Computed values

| formula | space group | theory | result |
|---|---|---|---|
| Fr2CsAu3Bi2 | R-3m | r²SCAN | volume 40.2 Å³/atom |
| O3-CoNaO2 | R-3m, rhombohedral | GW (G0W0@HSE06) | computed band gap 4.28 eV |
| Be4Mg3ON4 | R-3m, rhombohedral | G0W0@r2SCAN | computed least direct gap by G0W0 with spin-orbit coupling 6.67 eV; computed excess of the least direct gap over the band gap by G0W0 with spin-orbit coupling 0.35 eV |
| Sc2Sr2O5 | P21/c, monoclinic | r2SCAN+rVV10 | volume 14.0 Å³/atom |
| V3Al2GaO12 | P-1, triclinic | HSE | computed band gap 4.86 eV |
| Ti2Co3CuGa2 | Pn-3m | GGA-PBEsol | net magnetic moment 0.16 μB/atom |
| Bi2TlK2F10 | Pmmm, orthorhombic | r²SCAN | bulk modulus 63 GPa |
| HgPbO3 | R-3c, rhombohedral | r²SCAN | shear modulus 50 GPa; Young's modulus 134 GPa |